DFT results

compound & symmetry & functional & remark & result \\
\hline
SrCa2MgAg4 & R-3m & DFT (r2SCAN) & metallic, and in good metals electrons carry most of the heat & bulk over shear modulus 3.45; longitudinal sound speed 2.88 km/s; transverse sound speed 1.32 km/s; mean sound speed 1.49 km/s; Debye temperature 151 K; minimum lattice thermal conductivity 0.36 W/(m K) \\
Ce$_{4}$CNH$_{2}$ & P2/m & DFT (r2SCAN) & - & energy of formation -0.8 eV per atom \\
Y-Sc-Rh compound YSc$_{4}$Rh$_{5}$ & P4/mmm & DFT (r2SCAN) & - & width of hyperbolic range 0.00 eV; mean interband ε2 from 800 to 2500 nm 39 \\
Ta2Co2Ir & P4/mbm & DFT (r2SCAN) & - & nearest neighbours (Co–Co) 2.27 Å; nearest neighbours (Ta–Co) 2.45 Å; nearest neighbours (Co–Ir) 2.70 Å \\